Calculated properties

Ca3HgF8 (Pm-3m); DFT (LDA); calculated electronic band gap: 3.55 eV
spinel magnesium orthogermanate; TASK; calculated electronic band gap: 5.31 eV [lab value: Mg2GeO4 (spinel, Fd-3m): optical gap = 5.1 eV (film, spectroscopic ellipsometry)]
Mo₄PdSi₅ (P4/mmm, No. 123), at the lattice parameters of Ru₄PdSi₅; vdW-DF-C09; calculated electronic band gap: 0.00 eV
Mg3Zn2Se2Te3 (R3m); mBJ; calculated electronic band gap: 2.06 eV
GeSiC (Imm2), +3% uniaxial strain along [100], other dimensions held; r2SCAN+rVV10; calculated electronic band gap: 0.00 eV
NaBiSeTe (R3m); DFT-PBEsol; calculated electronic band gap: 1.13 eV
CaOCl (C2/m, No. 12); DD-r2SCANH; calculated electronic band gap: 7.48 eV
LiRh₂Al (Fm3̄m, No. 225); hybrid DFT (HSE06); calculated electronic band gap: 0.00 eV
ordered In₀.₄Al₀.₆As₀.₆P₀.₄ (R3m, No. 160), (0001)-plane biaxial strain: +0.5%; DFT (r2SCAN); calculated electronic band gap: 1.82 eV
wolframite-type InVO4 (P2/c), -1.5% biaxial strain in the (100) plane; optB86b-vdW; calculated electronic band gap: 1.70 eV
TaNbRu (Fmm2); DFT-PBEsol; calculated electronic band gap: 0.00 eV
orthorhombic barium silicide; hybrid DFT (HSE06); calculated electronic band gap: 1.32 eV [lab value: band gap = 1.3 eV]